Simulation summary

Sn2S3Te (space group P3m1, trigonal), arsenic at the tellurium position, on 1 of 4 sublattice sites by r2SCAN+rVV10 => density of states N(E) averaged over approximately E_F ± 0.4 eV 0.200 states/eV per atom
intermetallic CoCuAl2 (space group P4/mmm, tetragonal), neutral aluminum-on-copper antisite, cell size N_atoms = 32 by PW91 => density of states N(E) averaged over approximately E_F ± 0.4 eV 0.406 states/eV per atom, spin polarization near E_F -4.04 %, net μ_spin per cell 2.817 Bohr magnetons, maximum atom-resolved spin moment 0.390 Bohr magnetons
rock-salt ScN (space group Fm-3m, cubic), tin at the scandium position, on 1 of 16 sublattice sites by LDA (VWN) => density of states N(E) averaged over approximately E_F ± 0.4 eV 0.075 states/eV per atom
niobium molybdenum vanadium silicide (NbMoV8Si6) (space group I-42m, tetragonal) by DFT (LDA) => density of states N(E) averaged over approximately E_F ± 0.4 eV 0.716 states/eV per atom, mixing energy relative to NbV4Si3 and MoV4Si3 in the I4/mcm structure -1.920 meV per atom